Calculated properties

| Compound | Case | Functional | Remark | Quadrupole coupling C_Q of ⁶⁷Zn [MHz] |
|---|---|---|---|---|
| low-density amorphous InGaZnO4 (5.53 g/cm³) | Zn atom (bonded to 4 O; 3.58 Å from the defect) at an O vacancy holding one H (charge +1; as H on metal; the missing O was bonded to 2 In and 1 Ga; nearest metals Ga at 2.0 Å, In at 2.1 Å, In at 2.7 Å, Ga at 3.0 Å and Zn at 3.3 Å) | LAK on r2SCAN geometries | such values missed their lab check; a learned potential made the glass | -25.8 |